Simulation summary

Formula  Space group  System  Functional  Remark  Result
Fe2CoPdNi2  C2/m  -  r²SCAN  -  density of states within about 0.2 eV of the Fermi energy 0.716 states/eV per atom; spin polarization ratio near the Fermi energy -61.31 %; highest spin magnetic moment among all atomic sites 3.105 μB
Ca<sub>2</sub>CrNbO<sub>6</sub> (010) surface  P2<sub>1</sub>/c, #14  8.2 Å film  HSE06  not the ground state  mean distance to the closest neighbouring atom 1.980 Å; distance between the top and bottom atomic planes of the slab 7.406 Å; shortest interatomic distance 1.795 Å